Calculated properties

r2SCAN+rVV10 gives BeIn2Br4 [P2_1/m] an electron mass parallel to the b-axis of 0.40 m_0, an electron effective mass along an axis tilted 20 degrees from [10−1] of 0.45 m_0 and a me* along [101] of 0.63 m_0. DFT (r2SCAN) gives Na2PdC2 [P-3m1] an in-plane (ab) electron effective mass of 0.36 m_0 and an electron effective mass along the c axis of 0.16 m_0.